Compound & Case & Theory & Remark & log10(k∞,max/s⁻¹) at 200 °C & log10(k∞,max/s⁻¹) at 300 °C & log10(k∞,max/s⁻¹) at 400 °C \\
\hline
gas-phase reaction Y(NHMe)3 → Y(NHMe)2 + NHMe & - & a collision-limit estimate on r²SCAN-D4//PBE0-D3(BJ) & not checked against measurements & -19.3 & -12.6 & -7.9 \\
the gas-phase reaction SiF2Cl2 → SiFCl2 + F & - & a collision-limit estimate on ωB97M(2)//PBE0-D3(BJ) & not checked against measurements & -54.4 & -41.8 & -32.9 \\
gas-phase reaction [Cd(OH)2]2 → 2 Cd(OH)2 & - & a collision-limit estimate on r²SCAN-D4//PBE0-D3(BJ) & not checked against measurements; a structure keeps a stray imaginary mode & 2.6 & 5.3 & 7.1 \\
gas-phase reaction SbCl3(PMe3) → SbCl3 + PMe3 & - & a collision-limit estimate on PBE0-D3(BJ) & not checked against measurements & 10.2 & 11.7 & 12.7 \\
gas-phase reaction TiH(NMe2)3 → Ti(NMe2)3 + H & - & a collision-limit estimate on r²SCAN-D4//PBE0-D3(BJ) & not checked against measurements & -15.3 & -9.8 & -5.8 \\
gas-phase reaction Ta(NEt)(NEt2)3 → Ta(NEt)(NEt2)2 + NEt2 & - & a collision-limit estimate on PBE0-D3(BJ) & not checked against measurements & -19.6 & -12.5 & -7.6 \\
the gas-phase reaction SnMe3F → SnMe2F + Me & - & a collision-limit estimate on r²SCAN-D4//PBE0-D3(BJ) & not checked against measurements & -10.5 & -5.4 & -1.8 \\
gas-phase reaction Co(MeCp)(cod) → Co(MeCp) + cod & cod: 1,5-cyclooctadiene & a collision-limit estimate on r²SCAN-D4//PBE0-D3(BJ) & not checked against measurements & -15.5 & -9.1 & -4.6 \\
gas-phase reaction Hf(SiH3)(NMe2)3 → Hf(SiH3)(NMe2)2 + NMe2 & - & a collision-limit estimate on ωB97M(2)//PBE0-D3(BJ) & not checked against measurements & -26.9 & -18.6 & -12.7 \\
the gas-phase reaction Hf(CH2SiMe3)(NMe2)3 → Hf(NMe2)3 + CH2SiMe3 & - & a collision-limit estimate on PBE0-D3(BJ) & not checked against measurements & -16.4 & -9.9 & -5.4 \\
gas-phase reaction W(CO)5(PF3) → W(CO)4(PF3) + CO & - & a collision-limit estimate on ωB97M-V//PBE0-D3(BJ) & not checked against measurements & -3.2 & 0.4 & 2.9 \\
gas-phase reaction GaF3(NH2Me) → GaF3 + MeNH2 & - & a collision-limit estimate on r²SCAN-D4//PBE0-D3(BJ) & not checked against measurements & -1.1 & 2.2 & 4.4 \\
the gas-phase reaction IrCl4 → IrCl3 + Cl & - & a collision-limit estimate on ωB97M-V//PBE0-D3(BJ) & not checked against measurements; a ground state's spin is unsure & -6.3 & -2.2 & 0.6 \\
the gas-phase reaction SbCl2(OSiMe3) → SbCl2 + OSiMe3 & - & a collision-limit estimate on CCSD(T)//PBE0-D3(BJ) & not checked against measurements & -22.7 & -15.3 & -10.1 \\
the gas-phase reaction SiCl3(OCH2CF3) → SiCl3 + OCH2CF3 & - & a collision-limit estimate on r²SCAN-D4//PBE0-D3(BJ) & not checked against measurements & -29.9 & -21.1 & -15.0 \\
gas-phase reaction MoI3 → MoI2 + I & - & a collision-limit estimate on r²SCAN-D4//PBE0-D3(BJ) & not checked against measurements & -11.3 & -6.3 & -2.9 \\